crystal, symmetry, theory, remark, formation energy from the elements [eV/atom]
TaNbCo6, Fm-3m, r²SCAN, -, -0.04
CsZnCdBO3Cl2, R3, MS1, -, -1.83
AuTa₄SiC₂, No. 187, mBEEF, -, -0.46
Ba2Zn4AlGaIn2, Amm2, r²SCAN, -, -0.34
ScAlTa2O8, P2/m, HSE06, -, -3.16
Be₂Si₂BiSb₃, No. 5, rev-vdW-DF2, doubtful: it includes the strain energy of another functional's geometry, 0.16
Li₃SbO₄, No. 218, r²SCAN, -, -1.83
Li3H3N2, Pm, RPA@r2SCAN, -, -0.50
LuYGe₂O₇, No. 5, GGA-PBEsol, -, -2.65
Pt₄Sc₂Mg₂B, No. 139, HSE06, -, -0.89
GaZnBa, No. 194, PET-OMat-S (machine-learned potential), -, -0.32
Ga₂Tl₂Se₃Te, No. 160, r2SCAN+rVV10+SOC, -, -0.36